{"formula": "Mg2SnSe3", "sg": "Immm", "case": "Ga substituting for Sn, 1 in 5", "xc": "PW91", "computed largest eigenvalue gap in the neighborhood of the Fermi level [eV]": 0.457, "computed HOMO-LUMO energy gap ΔEHL [eV]": 0.000}
{"formula": "(0 1 0) TaW₃Si₈ surface", "sg": "Cmmm", "case": "thickness t = 7.9 Å", "xc": "DFT (PBEsol)", "E_vac − EF [eV]": 4.45}